First-principles data

A nitrogen-on-boron antisite defect in zinc-blende boron nitride (charge +1, spin 1/2, about C3v symmetry, nucleus: B with 4 N at 1.55 to 1.57 Å, 2.8 Å from the atom with the most spin, mean of 3 alike) was studied in PBEsol on HSE06 geometries, where its isotropic hyperfine parameter a for ¹¹B equals 0.40 MHz, its ¹¹B anisotropic hyperfine constant b (A∥ = a + 2b) equals 0.74 MHz, its ¹¹B nuclear quadrupole coupling eQV_zz/h equals -0.08 MHz and its local spin population from Voronoi analysis equals 0.000 electrons.